Computed values

Crystal & System & Functional & Remark & Result \\
\hline
Si–Si cleavage through H3PO4-assisted water attack on SiH2(OH)-SiH3 (a molecular model of silicon) in aqueous solution & 3 further explicit waters, etchant at 1 mol/L, direct path with no adduct & ωB97M-V/SMD//B3LYP-D4 & this method missed its lab check & gas-phase ΔE_el part of the activation Gibbs energy at 25 °C 118.7 kJ/mol; continuum solvation term of the activation Gibbs energy ΔG‡ at 25 °C -62.4 kJ/mol; zero-point energy contribution to the Gibbs free energy of activation at 25 °C 4.8 kJ/mol; ΔH‡_thermal (25 °C, excl. ZPE) -3.0 kJ/mol; entropy term (-TΔS) of the free energy barrier at 25 °C 56.3 kJ/mol \\
the aqueous cleavage of the Ge-O bond of Ge(OH)3-OSiH3 (a cluster model of SiGe's oxide) by water & no further explicit waters, etchant at 1 mol/L, direct path with no adduct & ωB97M-V/SMD//B3LYP-D4 & this method missed its lab check & gas-phase ΔE_el part of the activation Gibbs energy at 25 °C 52.9 kJ/mol; continuum solvation term of the activation Gibbs energy ΔG‡ at 25 °C 21.7 kJ/mol; zero-point energy contribution to the Gibbs free energy of activation at 25 °C 1.5 kJ/mol; ΔH‡_thermal (25 °C, excl. ZPE) -4.7 kJ/mol; entropy term (-TΔS) of the free energy barrier at 25 °C 35.0 kJ/mol \\
Ti–N bond breaking by OH⁻(aq) in the Ti(OH)3-NHTi(OH)3 cluster model of an oxidized Ti nitride surface & 3 further explicit waters, etchant at 1 mol/L, hydrolysis & ωB97M-V/SMD//B3LYP-D4 & this method missed its lab check; the metal has fewer neighbors than in many solids, so may react far more easily than its film; the metal may hold too few waters; ωB97M-V's barriers on metals are below measured ones; forms with a further bridge, which can be much lower, were left out & gas-phase ΔE_el part of the activation Gibbs energy at 25 °C 16.3 kJ/mol; continuum solvation term of the activation Gibbs energy ΔG‡ at 25 °C 24.7 kJ/mol; zero-point energy contribution to the Gibbs free energy of activation at 25 °C -17.4 kJ/mol; entropy term (-TΔS) of the free energy barrier at 25 °C -10.0 kJ/mol \\
Ge cluster model Ge(GeH3)(OH)2-GeH3 undergoing Ge-Ge oxidation by peroxyacetic acid in water & 3 further explicit waters, etchant at 1 mol/L, multistep oxidation & ωB97M-V/SMD//B3LYP-D4 & this method missed its lab check; B3LYP-D4 and ωB97M-V disagree, so the saddle may be misplaced; probably too high, as this functional overestimates saddles with a long O-O bond; ωB97M-V's barriers for Ge and SiGe are far above those from measured etch rates & gas-phase ΔE_el part of the activation Gibbs energy at 25 °C 40.2 kJ/mol; continuum solvation term of the activation Gibbs energy ΔG‡ at 25 °C 1.0 kJ/mol; zero-point energy contribution to the Gibbs free energy of activation at 25 °C 5.4 kJ/mol; ΔH‡_thermal (25 °C, excl. ZPE) 0.4 kJ/mol; entropy term (-TΔS) of the free energy barrier at 25 °C 55.5 kJ/mol \\
Si–Si bond scission by OH⁻ in water for the silicon model cluster Si(SiH3)(OH)2–SiH3 & no further explicit waters, etchant at 1 mol/L, associative path & ωB97M-V/SMD//B3LYP-D4 & this method missed its lab check; with so few waters the barrier may be far off & gas-phase ΔE_el part of the activation Gibbs energy at 25 °C 15.2 kJ/mol; continuum solvation term of the activation Gibbs energy ΔG‡ at 25 °C 30.2 kJ/mol; zero-point energy contribution to the Gibbs free energy of activation at 25 °C 0.7 kJ/mol; ΔH‡_thermal (25 °C, excl. ZPE) -4.1 kJ/mol; entropy term (-TΔS) of the free energy barrier at 25 °C 10.3 kJ/mol \\
the aqueous cleavage of the Si-Si bond of SiH(OH)2-SiH3 (a cluster model of silicon) by OH⁻ with N(CH3)4⁺ & 3 further explicit waters, etchant at 1 mol/L, its parts already together, associative path & ωB97M-V/SMD//B3LYP-D4 & this method missed its lab check; rough, as its top isn't a saddle & gas-phase ΔE_el part of the activation Gibbs energy at 25 °C 51.3 kJ/mol; continuum solvation term of the activation Gibbs energy ΔG‡ at 25 °C -18.5 kJ/mol; zero-point energy contribution to the Gibbs free energy of activation at 25 °C 5.3 kJ/mol; ΔH‡_thermal (25 °C, excl. ZPE) -7.4 kJ/mol; entropy term (-TΔS) of the free energy barrier at 25 °C 17.7 kJ/mol \\
Si–Si bond scission by HF2⁻ in water for the silicon model cluster Si(SiH3)(OH)2–SiH3 & no further explicit waters, etchant at 1 mol/L, associative path & ωB97M-V/SMD//B3LYP-D4 & this method missed its lab check; with so few waters the barrier may be far off & gas-phase ΔE_el part of the activation Gibbs energy at 25 °C 9.9 kJ/mol; continuum solvation term of the activation Gibbs energy ΔG‡ at 25 °C 27.5 kJ/mol; zero-point energy contribution to the Gibbs free energy of activation at 25 °C -1.7 kJ/mol; ΔH‡_thermal (25 °C, excl. ZPE) 0.4 kJ/mol; entropy term (-TΔS) of the free energy barrier at 25 °C -2.7 kJ/mol \\
aqueous cleavage of the Ge-Ge bond of GeH(OH)2-GeH3 (a cluster model of germanium) by HF with H3O⁺ & 3 further explicit waters, etchant at 1 mol/L, its parts already together, associative path & ωB97M-V/SMD//B3LYP-D4 & this method missed its lab check; ωB97M-V's barriers for Ge and SiGe are far above those from measured etch rates & gas-phase ΔE_el part of the activation Gibbs energy at 25 °C 311.8 kJ/mol; continuum solvation term of the activation Gibbs energy ΔG‡ at 25 °C -153.6 kJ/mol; zero-point energy contribution to the Gibbs free energy of activation at 25 °C -1.8 kJ/mol; ΔH‡_thermal (25 °C, excl. ZPE) -4.7 kJ/mol; entropy term (-TΔS) of the free energy barrier at 25 °C 6.9 kJ/mol \\
the aqueous cleavage of the Si-Cl bond of SiH(SiH3)2-Cl (a cluster model of silicon after a halogen's etch) by HF2⁻ & 3 further explicit waters, etchant at 1 mol/L, associative path & ωB97M-V/SMD//B3LYP-D4 & this method missed its lab check; rough, as its top isn't a saddle & gas-phase ΔE_el part of the activation Gibbs energy at 25 °C -65.5 kJ/mol; continuum solvation term of the activation Gibbs energy ΔG‡ at 25 °C 39.6 kJ/mol; zero-point energy contribution to the Gibbs free energy of activation at 25 °C 4.0 kJ/mol; ΔH‡_thermal (25 °C, excl. ZPE) 2.7 kJ/mol; entropy term (-TΔS) of the free energy barrier at 25 °C 46.8 kJ/mol \\
aqueous H2O2 with F⁻ oxidizing the Ge-Ge bond of the germanium model cluster Ge(GeH3)2(OH)-GeH3 & 3 further explicit waters, etchant at 1 mol/L, its parts already together, multistep oxidation & ωB97M-V/SMD//B3LYP-D4 & this method missed its lab check; ωB97M-V's barriers for Ge and SiGe are far above those from measured etch rates & gas-phase ΔE_el part of the activation Gibbs energy at 25 °C 1.8 kJ/mol; continuum solvation term of the activation Gibbs energy ΔG‡ at 25 °C 83.8 kJ/mol; zero-point energy contribution to the Gibbs free energy of activation at 25 °C -7.5 kJ/mol; ΔH‡_thermal (25 °C, excl. ZPE) 2.8 kJ/mol; entropy term (-TΔS) of the free energy barrier at 25 °C 48.2 kJ/mol \\
the aqueous cleavage of the Ti-N bond of Ti(OH)3-NHTi(OH)3 (a cluster model of the oxidised surface of a nitride of Ti) by H3PO4 & 3 further explicit waters, etchant at 1 mol/L, a path on which the metal first binds the new group & ωB97M-V/SMD//B3LYP-D4 & this method missed its lab check; rough, as its top isn't a saddle; the metal has fewer neighbors than in many solids, so may react far more easily than its film; the metal may hold too few waters; ωB97M-V's barriers on metals are below measured ones; forms with a further bridge, which can be much lower, were left out & gas-phase ΔE_el part of the activation Gibbs energy at 25 °C 35.3 kJ/mol; continuum solvation term of the activation Gibbs energy ΔG‡ at 25 °C 14.0 kJ/mol; zero-point energy contribution to the Gibbs free energy of activation at 25 °C 0.0 kJ/mol; ΔH‡_thermal (25 °C, excl. ZPE) -0.5 kJ/mol; entropy term (-TΔS) of the free energy barrier at 25 °C -0.8 kJ/mol \\
HF-mediated In–P bond scission in the InP model cluster In(OH)2(H2O)-PH2 in water & 4 further explicit waters, etchant at 1 mol/L, a path on which the metal first binds the new group & ωB97M-V/SMD//B3LYP-D4 & this method missed its lab check; the metal has fewer neighbors than in many solids, so may react far more easily than its film; the metal may hold too few waters; ωB97M-V's barriers on metals are below measured ones & gas-phase ΔE_el part of the activation Gibbs energy at 25 °C 131.8 kJ/mol; continuum solvation term of the activation Gibbs energy ΔG‡ at 25 °C -36.9 kJ/mol; zero-point energy contribution to the Gibbs free energy of activation at 25 °C -14.0 kJ/mol; ΔH‡_thermal (25 °C, excl. ZPE) -2.1 kJ/mol; entropy term (-TΔS) of the free energy barrier at 25 °C 4.4 kJ/mol \\
SiGe etching by aqueous OH⁻ plus N(CH3)4⁺ (cluster Ge(SiH3)3-SiH3, Ge-Si bond broken) & 3 further explicit waters, etchant at 1 mol/L, its parts already together, direct path with no adduct & ωB97M-V/SMD//B3LYP-D4 & this method missed its lab check; ωB97M-V's barriers for Ge and SiGe are far above those from measured etch rates & gas-phase ΔE_el part of the activation Gibbs energy at 25 °C 42.5 kJ/mol; continuum solvation term of the activation Gibbs energy ΔG‡ at 25 °C 32.5 kJ/mol; zero-point energy contribution to the Gibbs free energy of activation at 25 °C -4.1 kJ/mol; ΔH‡_thermal (25 °C, excl. ZPE) -0.5 kJ/mol; entropy term (-TΔS) of the free energy barrier at 25 °C 57.1 kJ/mol \\
the aqueous cleavage of the Si-Br bond of Si(SiH3)3-Br (a cluster model of silicon after a halogen's etch) by HF & 6 further explicit waters, etchant at 1 mol/L, associative path & ωB97M-V/SMD//B3LYP-D4 & this method missed its lab check; rough, as its top isn't a saddle & gas-phase ΔE_el part of the activation Gibbs energy at 25 °C -29.7 kJ/mol; continuum solvation term of the activation Gibbs energy ΔG‡ at 25 °C 2.3 kJ/mol; zero-point energy contribution to the Gibbs free energy of activation at 25 °C 8.1 kJ/mol; ΔH‡_thermal (25 °C, excl. ZPE) 1.5 kJ/mol; entropy term (-TΔS) of the free energy barrier at 25 °C 51.6 kJ/mol \\
the aqueous cleavage of the Si-C bond of SiH-CH2 at a corner of the cage Si4(CH2)6, whose other corners bear H (a cluster model of SiC) by water & 3 further explicit waters, in pure water, associative path & ωB97M-V/SMD//B3LYP-D4 & this method missed its lab check & gas-phase ΔE_el part of the activation Gibbs energy at 25 °C 252.9 kJ/mol; continuum solvation term of the activation Gibbs energy ΔG‡ at 25 °C -72.4 kJ/mol; zero-point energy contribution to the Gibbs free energy of activation at 25 °C -3.8 kJ/mol; ΔH‡_thermal (25 °C, excl. ZPE) 2.2 kJ/mol; entropy term (-TΔS) of the free energy barrier at 25 °C 39.4 kJ/mol \\